DFT results

Calculations on a short-circuited Ir(111)/Hf₀.₅Zr₀.₅O₂(111)/Ir(111) capacitor with the film in the ferroelectric Pca2_1 phase (6 cation planes thick, ordered alloy, fcc Ir strained to fit the film, abrupt single-domain model, polarization counted from cubic fluorite, with 1/2 H added for each outermost cation at its top interface, polarized toward the top interface) with r2SCAN+rVV10 (remark: not checked against measurements; includes any change in the interface's reconstruction) yield an energy change from the stoichiometric interface (relative to H2 at 0 K, uncorrected) of -0.42 eV per H added.